SrYGaTe4 in C2/m, no. 12 by r²SCAN → V/N 37.7 Å³ per atom
V5Ru2Pt3 in P2/m, no. 10 by r²SCAN → maximum local magnetic moment 1.47 μ_B, Js 0.00 T, absolute DOS spin polarization at EF 10 %, magnetic energy difference ΔE = E_other − EFM (lowest-energy other order) -87 meV per magnetic atom